Computed values

| Formula | Symmetry | System | Method | d<sub>min</sub>(Mg–Mg) [Å] | Closest Mg···Ti contact [Å] | Closest Mg···Si contact [Å] | d<sub>min</sub>(Ti–Ti) [Å] | Closest Ti···Si contact [Å] | d<sub>min</sub>(Si–Si) [Å] |
|---|---|---|---|---|---|---|---|---|---|
| TiSi2 | Fddd | randomly placed Mg atoms on Ti sites, 11.9 per 100 lattice sites, or 36% of the Ti sites | PBEsol | 3.07 | 3.08 | 2.56 | 3.13 | 2.49 | 2.44 |